{"compound": "β-MnO2", "method": "r²SCAN+U", "overpotential for the oxygen evolution reaction (OER) [V]": 1.14, "ΔG_O* − ΔG_OH* [eV]": 2.37, "Gibbs free energy of OH adsorption [eV]": 1.49}